Simulation summary

a collision-limit estimate on ωB97M(2)//PBE0-D3(BJ) run on gas-phase reaction SiF3(NMe2) → SiF2(NMe2) + F (remark: not checked against measurements) finished: log₁₀ of the upper-bound high-pressure-limit rate coefficient in s⁻¹ at 200 °C = -56.8, log₁₀ of the upper-bound high-pressure-limit rate coefficient in s⁻¹ at 300 °C = -43.8, log₁₀ of the upper-bound high-pressure-limit rate coefficient in s⁻¹ at 400 °C = -34.7
a collision-limit estimate on PBE0-D3(BJ) run on gas-phase reaction SnH2(C2H4) → SnH2 + C2H4 (remark: not checked against measurements) finished: log₁₀ of the upper-bound high-pressure-limit rate coefficient in s⁻¹ at 200 °C = 9.7, log₁₀ of the upper-bound high-pressure-limit rate coefficient in s⁻¹ at 300 °C = 10.9, log₁₀ of the upper-bound high-pressure-limit rate coefficient in s⁻¹ at 400 °C = 11.7
a collision-limit estimate on ωB97M(2)//PBE0-D3(BJ) run on gas-phase reaction AuMe3(PMe3) → AuMe3 + PMe3 (remark: not checked against measurements) finished: log₁₀ of the upper-bound high-pressure-limit rate coefficient in s⁻¹ at 200 °C = -1.1, log₁₀ of the upper-bound high-pressure-limit rate coefficient in s⁻¹ at 300 °C = 2.3, log₁₀ of the upper-bound high-pressure-limit rate coefficient in s⁻¹ at 400 °C = 4.7
a collision-limit estimate on ωB97M(2)//PBE0-D3(BJ) run on gas-phase reaction PMe2(SiH3) → PMe2 + SiH3 (remark: not checked against measurements) finished: log₁₀ of the upper-bound high-pressure-limit rate coefficient in s⁻¹ at 200 °C = -13.6, log₁₀ of the upper-bound high-pressure-limit rate coefficient in s⁻¹ at 300 °C = -8.1, log₁₀ of the upper-bound high-pressure-limit rate coefficient in s⁻¹ at 400 °C = -4.2
a collision-limit estimate on ωB97M-V//PBE0-D3(BJ) run on gas-phase reaction Si(NEt2)(OMe)3 → Si(NEt2)(OMe)2 + OMe (remark: not checked against measurements) finished: log₁₀ of the upper-bound high-pressure-limit rate coefficient in s⁻¹ at 200 °C = -37.2, log₁₀ of the upper-bound high-pressure-limit rate coefficient in s⁻¹ at 300 °C = -27.3, log₁₀ of the upper-bound high-pressure-limit rate coefficient in s⁻¹ at 400 °C = -20.3
a collision-limit estimate on CCSD(T)//PBE0-D3(BJ) run on gas-phase reaction CuCl(PEt3) → CuCl + PEt3 (remark: not checked against measurements) finished: log₁₀ of the upper-bound high-pressure-limit rate coefficient in s⁻¹ at 200 °C = -9.1, log₁₀ of the upper-bound high-pressure-limit rate coefficient in s⁻¹ at 300 °C = -4.4, log₁₀ of the upper-bound high-pressure-limit rate coefficient in s⁻¹ at 400 °C = -1.0
a collision-limit estimate on ωB97M(2)//PBE0-D3(BJ) run on gas-phase reaction NiCl2 → NiCl + Cl (remark: not checked against measurements) finished: log₁₀ of the upper-bound high-pressure-limit rate coefficient in s⁻¹ at 200 °C = -22.1, log₁₀ of the upper-bound high-pressure-limit rate coefficient in s⁻¹ at 300 °C = -15.4, log₁₀ of the upper-bound high-pressure-limit rate coefficient in s⁻¹ at 400 °C = -10.6
a collision-limit estimate on ωB97M-V//PBE0-D3(BJ) run on the gas-phase reaction Se(NHMe)2 → Se(NHMe) + NHMe (remark: not checked against measurements) finished: log₁₀ of the upper-bound high-pressure-limit rate coefficient in s⁻¹ at 200 °C = -3.1, log₁₀ of the upper-bound high-pressure-limit rate coefficient in s⁻¹ at 300 °C = 0.8, log₁₀ of the upper-bound high-pressure-limit rate coefficient in s⁻¹ at 400 °C = 3.6
a collision-limit estimate on ωB97M(2)//PBE0-D3(BJ) run on gas-phase reaction [In(OtBu)3]2 → 2 In(OtBu)3 (remark: not checked against measurements) finished: log₁₀ of the upper-bound high-pressure-limit rate coefficient in s⁻¹ at 200 °C = -5.1, log₁₀ of the upper-bound high-pressure-limit rate coefficient in s⁻¹ at 300 °C = -0.5, log₁₀ of the upper-bound high-pressure-limit rate coefficient in s⁻¹ at 400 °C = 2.6
a collision-limit estimate on ωB97M-V//PBE0-D3(BJ) run on gas-phase reaction SnH3Me → SnH2Me + H (remark: not checked against measurements) finished: log₁₀ of the upper-bound high-pressure-limit rate coefficient in s⁻¹ at 200 °C = -17.9, log₁₀ of the upper-bound high-pressure-limit rate coefficient in s⁻¹ at 300 °C = -11.8, log₁₀ of the upper-bound high-pressure-limit rate coefficient in s⁻¹ at 400 °C = -7.5
a collision-limit estimate on CCSD(T)//PBE0-D3(BJ) run on gas-phase reaction GaF3(SMe2) → GaF3 + Me2S (remark: not checked against measurements) finished: log₁₀ of the upper-bound high-pressure-limit rate coefficient in s⁻¹ at 200 °C = 3.5, log₁₀ of the upper-bound high-pressure-limit rate coefficient in s⁻¹ at 300 °C = 6.0, log₁₀ of the upper-bound high-pressure-limit rate coefficient in s⁻¹ at 400 °C = 7.7
a collision-limit estimate on r²SCAN-D4//PBE0-D3(BJ) run on gas-phase reaction SeH(NCO) → SeH + NCO (remark: not checked against measurements) finished: log₁₀ of the upper-bound high-pressure-limit rate coefficient in s⁻¹ at 200 °C = -9.3, log₁₀ of the upper-bound high-pressure-limit rate coefficient in s⁻¹ at 300 °C = -4.7, log₁₀ of the upper-bound high-pressure-limit rate coefficient in s⁻¹ at 400 °C = -1.5
a collision-limit estimate on r²SCAN-D4//PBE0-D3(BJ) run on gas-phase reaction Zr(CH2Ph)Cl3 → ZrCl3 + CH2Ph (remark: not checked against measurements) finished: log₁₀ of the upper-bound high-pressure-limit rate coefficient in s⁻¹ at 200 °C = -8.0, log₁₀ of the upper-bound high-pressure-limit rate coefficient in s⁻¹ at 300 °C = -3.3, log₁₀ of the upper-bound high-pressure-limit rate coefficient in s⁻¹ at 400 °C = 0.1
a collision-limit estimate on ωB97M-V//PBE0-D3(BJ) run on gas-phase reaction ReCp(CO)2(NMe3) → ReCp(CO)2 + NMe3 (remark: not checked against measurements) finished: log₁₀ of the upper-bound high-pressure-limit rate coefficient in s⁻¹ at 200 °C = 0.1, log₁₀ of the upper-bound high-pressure-limit rate coefficient in s⁻¹ at 300 °C = 3.5, log₁₀ of the upper-bound high-pressure-limit rate coefficient in s⁻¹ at 400 °C = 5.8
a collision-limit estimate on ωB97M(2)//PBE0-D3(BJ) run on gas-phase reaction PtI4 → PtI3 + I (remark: not checked against measurements; the program warned about an electronic state; a species has a lower, rearranged form) finished: log₁₀ of the upper-bound high-pressure-limit rate coefficient in s⁻¹ at 200 °C = 3.1, log₁₀ of the upper-bound high-pressure-limit rate coefficient in s⁻¹ at 300 °C = 5.5, log₁₀ of the upper-bound high-pressure-limit rate coefficient in s⁻¹ at 400 °C = 7.2
a collision-limit estimate on r²SCAN-D4//PBE0-D3(BJ) run on the gas-phase reaction ZrCp2(OtBu)2 → ZrCp2(OtBu) + OtBu (remark: not checked against measurements) finished: log₁₀ of the upper-bound high-pressure-limit rate coefficient in s⁻¹ at 200 °C = -21.2, log₁₀ of the upper-bound high-pressure-limit rate coefficient in s⁻¹ at 300 °C = -13.9, log₁₀ of the upper-bound high-pressure-limit rate coefficient in s⁻¹ at 400 °C = -8.7